## Sr4PbSe5 [I4/m], (100) surface, 9.8 Å film
r2SCAN+rVV10 results
electron affinity: 2.1 eV

## Y$_3$Pd$_8$Au [No. 8], Pd-site Ag (site 4 of 4), 1/24 substitution
r²SCAN results
lattice constant c: 9.357 Å
mean distance from the doped site to its 12 nearest neighbours: 2.905 Å
change in volume per atom: 0.359 %

## SiBi$_3$S$_6$ [No. 36], Si-site Ga, 1/4 substitution
GGA-PBEsol results
lattice constant a: 10.90 Å
lattice constant b: 13.67 Å
lattice constant c: 6.550 Å
mean distance from the doped site to its 4 nearest neighbours: 2.290 Å
change in volume per atom: -0.161 %

## ordered In$_{0.8}$Ga$_{0.2}$P$_{0.8}$As$_{0.2}$ [No. 119], neutral In-site vacancy (next to 4 P), 30 atoms per supercell
DFT-LDA results
remark: doubtful: the moment doesn't fit the electron count, so bands are partly filled on this k-mesh
net spin moment of the cell: 0.545 μB
largest spin moment on one atom: 0.176 μB

## CuI [No. 164], nanosheet, 2 monolayers
HISS+SOC results
computed smallest direct gap: 3.349 eV
hole mass (harmonic mean over directions): 0.389 m_e
experiment: bulk CuI (F-43m): band gap 3.0 eV

## CaAu$_2$GaAl(100) slab [No. 129], d$_{slab}$ = 8.6 Å
rev-vdW-DF2 results
remark: doubtful
density of states within about 0.2 eV of the Fermi level: 0.396 states/eV per atom

## Ga3Al2N4P [Cm], Hg substituting for Al (site 1 of 2), 1 in 6
DFT-LDA results
remark: doubtful
net spin moment of the cell: 0.307 μB
largest spin moment on one atom: 0.089 μB

## TiMn2Ga3, (100) film, about 8 Å thick ({110} on the underlying tetragonal axes), with Sn for the outermost Ga
GGA-PBEsol results
mean distance to the nearest neighbour: 2.635 Å
height between the outermost atoms: 6.620 Å
distance from a replaced site to the nearest atom of the rest of the film: 2.663 Å

## CaPdAuAg(100) slab [No. 119], d$_{slab}$ = 6.3 Å
optB88-vdW results
work function: 3.3 eV

## AgCuNiSn [Ama2], (010) surface, 4.5 Å film
HSE results
computed band gap: 0.0 eV

## Pb$_2$Cd$_2$SnSe$_5$ [No. 12], neutral Sn on the Se site (next to 6 Pb), 30-atom supercell, elemental reference states
GGA-PBEsol results
formation energy: 2.5 eV

## Sr4NiO6 [R-3c], Se substituting for O, 4.17% Se
r²SCAN results
lattice constant a: 9.711 Å
lattice constant c: 12.01 Å
mean distance from the doped site to its nearest neighbour: 2.403 Å
change in volume per atom: 3.718 %

## ordered CdS$_{0.75}$Te$_{0.25}$(010) slab [No. 8], d$_{slab}$ = 8.5 Å
BLYP results
ionization potential: 5.5 eV

## Mn$_5$Co$_6$Si [No. 71], neutral Si on the Mn site (site 1 of 3), 24 atoms per supercell
r²SCAN results
mean outward shift of the defect site's first shell of neighbours: -0.040 Å
largest shift of a host atom: 0.060 Å

## PtAu$_4$Cu$_5$ [No. 123]
GGA-PBEsol results
density of states within about 0.2 eV of the Fermi level: 0.317 states/eV per atom

## antifluorite Mg2Ge [Fm-3m], (110) surface, 13.5 Å film
r²SCAN results
electron affinity: 3.3 eV

## Rb$_2$PBr$_5$(100) slab [No. 107], d$_{slab}$ = 19.3 Å
HSE results
electron affinity: 3.2 eV

## Ga$_2$AlB$_5$N$_8$ [No. 6], neutral Li in an interstitial position, 32 atoms per supercell
BEEF-vdW results
net spin moment of the cell: 1.001 μB
largest spin moment on one atom: 0.089 μB

## Sc$_2$Te$_3$(0001) slab [No. 167], d$_{slab}$ = 13.2 Å
r²SCAN results
surface energy: 0.0 J/m2

## MgPd$_5$Al$_4$(110) slab [No. 123], d$_{slab}$ = 6.4 Å
HSE results
remark: doubtful: it includes the strain energy of another functional's geometry
surface energy: 1.3 J/m2

## Ag$_7$Cu$_2$ [No. 12], neutral Ag-site vacancy (site 4 of 4), 27 atoms per supercell
r²SCAN results
mean outward shift of the defect site's first shell of neighbours: -0.043 Å
largest shift of a host atom: 0.098 Å

## MgCu$_2$SiS$_4$ [No. 31], Mg-site Sb, 1/4 substitution
r²SCAN results
net spin moment of the cell: 1 μB
largest spin moment on one atom: 0.327 μB

## K$_2$MgGeSe$_4$(001) slab [No. 121], d$_{slab}$ = 10.0 Å
HSE results
surface energy: 0.8 J/m2

## HfPd$_5$Cu$_2$ [No. 12], neutral Pd-site vacancy (next to 4 Cu, 2 Hf and 6 Pd), 32-atom supercell, elemental reference states
r²SCAN results
formation energy: 1.9 eV

## Pb3SnO6 [R-3], In substituting for Pb (site 1 of 2), 8.33% In
r²SCAN results
largest spin moment on one atom: 0.041 μB

## Zr$_3$CN$_2$ [No. 187], C-site O, 1/6 substitution
r²SCAN results
substitution energy: -4.5 eV

## PdCuAsO(100) slab [No. 129], d$_{slab}$ = 7.8 Å
GGA-PBEsol results
work function: 5.1 eV

## Zr$_2$CuS$_4$ [No. 141], Cu-site Zn, 1/4 substitution
HSE results
remark: doubtful: it includes the strain energy of another functional's geometry
substitution energy: -0.1 eV

## Y$_3$Sc$_4$N$_7$ [No. 44], N-site Si (site 3 of 7), 1/14 substitution
r2SCAN+rVV10 results
substitution energy: 6.2 eV

## CaNbB$_4$ [No. 191]
DFT-LDA results
computed band gap: 0.0 eV

## MgPbS2 [R-3m], (11-20) surface, 5.8 Å film
N12 results
ionization potential: 4.1 eV

## VAu$_6$Cu [No. 47], Cu-site Zn, 1/4 substitution
HSE results
remark: doubtful: it includes the strain energy of another functional's geometry
substitution energy: -0.5 eV